DFT results

SevenNet-0 (machine-learned potential) gives AlCaCu2 in R3m a formation energy of -0.21 eV/atom.

HSE12s gives a neutral Ba self-interstitial (Ba_i) in Au3Ba2MgZn4 in P-4m2 (supercell size: 30 atoms) a density of states within about 0.4 eV of the Fermi level of 0.456 states/eV per atom.

HSE06 predicts that the MoNb3W4 (110) surface in P4mm (6.7 Å thick film) (remark: doubtful: it includes the strain energy of another functional's geometry) has a surface energy of 3.27 J/m2.

N12 gives the Ag8Rh (001) surface in I4/mmm (8.1 Å thick film) (remark: doubtful: it includes the strain energy of another functional's geometry) a surface energy of 1.07 J/m2.

PBEsol predicts that the KPZn (11-20) surface in P63/mmc (6.1 Å thick film) has an electron affinity of 2.91 eV.

HSE06 predicts that Sc substituting for In (4-fold site) in InTe in I4/mcm (1 in 16) has a theoretical gap between filled and empty levels of 0.057 eV.

r²SCAN+D3(BJ) predicts that a two-dimensional (2D) nanosheet of Pt2S10Sn3 in C2/m (thickness of 2 layers) has an electron affinity of 4.84 eV.

r²SCAN predicts that a neutral Ge-site vacancy (v_Ge) in GeNi9V2 in P4/mmm (48-atom supercell, referenced to the pure elements) has a formation energy of 1.71 eV.

r²SCAN gives a (100) film of CaZnGa3 (about 8 Å thick, with Mg for the outermost Ca) (remark: doubtful) a work function of 4.27 eV.

HSE06 gives a neutral K-on-Rb antisite in RbKLi2Se2 in P4mm (48-atom cell) a theoretical widest gap near the Fermi level of 3.398 eV and a theoretical gap between filled and empty levels of 3.398 eV.

r²SCAN gives Ni substituting for Pd in ZrPdIn5 in P4/mmm (1 in 4) a lattice constant a of 4.583 Å, a lattice constant c of 7.290 Å, a mean distance from the doped site to its 8 nearest neighbours of 2.685 Å and a change in volume per atom of -1.338 %.

DD-PBE0 gives substitutional Ge on the B site (Ge_B) in BLiO3Sr in P21/c (sublattice concentration 1/4) (remark: doubtful) a theoretical widest gap near the Fermi level of 3.775 eV. As measured, BLiO3Sr (P21/c) has an optical gap of 5.81 eV (powder, Gd-doped phosphor study, sol-gel, diffuse reflectance).

N12 gives a two-dimensional (2D) nanosheet of GaIn7Se8 in Cm (1-layer) (remark: doubtful) an electron affinity of 4.07 eV.

HISS predicts that the AsPSr2Zn (100) surface in Cmc21 (4.2 Å thick film) has a theoretical band gap of 1.01 eV.

HISS predicts that AlHf3N in Cmcm has a density of states within about 0.4 eV of the Fermi level of 0.359 states/eV per atom.

optPBE-vdW predicts that a (11-20) slab of AuPdSbSn (~8 Å thick) has a density of states within about 0.2 eV of the Fermi level of 0.449 states/eV per atom.

vdW-DF3-opt1 gives neutral Sc on the Mg site (Sc_Mg) in Mg2Ni3Sc3 in P63/mcm (32-atom supercell, referenced to the pure elements) (remark: doubtful: it includes the strain energy of another functional's geometry) a formation energy of -0.24 eV.

LDA predicts that substitutional Hg on the In site (Hg_In) (site 3 of 3) in AlAs3In2 in C2 (25% Hg doping) has a theoretical gap between filled and empty levels of 0.000 eV.

optB88-vdW gives Tl substituting for In in Ba2Mg4InGa3 in P-4m2 (1 in 4) a density of states within about 0.4 eV of the Fermi level of 0.639 states/eV per atom.

PET-OMat-S (machine-learned potential) gives AlRuZr in P-62m an elastic constant C44 of 71.81 GPa, a Poisson's ratio (Hill average) of 0.346, a longitudinal speed of sound in a polycrystal of 5.523 km/s, a transverse speed of sound in a polycrystal of 2.681 km/s and an elastic Debye temperature of 347.5 K.

r²SCAN+SOC predicts that the (010) surface of IrRh in Pmmn (11.4 Å film) has a density of states within about 0.2 eV of the Fermi level of 1.127 states/eV per atom.

r²SCAN predicts that Al3La4O12Y in P-1 (remark: doubtful) has a hole mass (harmonic mean over directions) of 1.132 m_e.

LDA predicts that A15 PdV3 has a density of states within about 0.4 eV of the Fermi level of 1.364 states/eV per atom.

r²SCAN-L gives Al4Ga3Sr in P4/mmm a density of states within about 0.4 eV of the Fermi level of 0.262 states/eV per atom.